Simulation summary

According to PET-OMAD-S (machine-learned potential), B₂Al₄P₅As (space group P3m1, #156) (remark: without LO-TO splitting) has a highest optical phonon frequency at Γ of 699 cm⁻¹.
At the PBEsol level, In₃AlPAs₃ (space group R3m, #160) (+3% strain along [1-100], no Poisson relaxation) (remark: without LO-TO splitting) shows a highest optical phonon frequency at Γ of 346 cm⁻¹.
At the rVV10 level, GaSBr (space group C2/m, #12) (remark: without LO-TO splitting) shows a highest optical phonon frequency at Γ of 339 cm⁻¹.
According to PBEsol, CsScSeTe (space group R3m, #160) (remark: without LO-TO splitting) has a highest optical phonon frequency at Γ of 252 cm⁻¹.